Computed values

formula, space group, system, functional, surface energy [J m-2]
Mg4Pd2Ag3, "P-3m1, #164", "(10-10) facet, 15.6 Å thick", DFT-PBEsol, 1.27